Computed values

We ran PBEsol on tantalum on the zirconium site in ZrIr2In [No. 123] (substitution level 1/8) and found that its substitutional energy is 1.41 eV.